{"formula": "interstitial Ta in a-SiN:H with 20 at.% H", "case": "Fermi level at the middle of the band gap", "xc": "HSE06 on r²SCAN geometries", "remark": "not checked against measurements; the glass is a bond-switching model", "most stable charge state [e]": 1}
{"formula": "titanium nitride", "sg": "Fm-3m", "case": "cleavage fracture on a (100) plane decorated with Mn_Ti substitutional defects, Mn coverage 2.79 nm⁻², i.e. 1 per 4 surface primitive cells, neutral supercell, 2.12 Å interplanar spacing at the cut, both fracture faces terminated by Ti and N", "xc": "r²SCAN+rVV10 on r²SCAN geometries", "remark": "not checked against measurements", "change in the rigid work of separation per Mn atom (from the pure crystal's) [eV]": -0.62, "peak traction (in rigid separation, estimated at r2SCAN's peak opening) [GPa]": 31.1, "relative change in the peak traction (from the pure crystal's, estimated at r2SCAN's peak opening) [%]": -8.4}